Within DFT-r2SCAN, Li5Sc4TiIr4InSn5 in I-4, #82 is found to have a mean atomic volume of 17.1 Å³ per atom.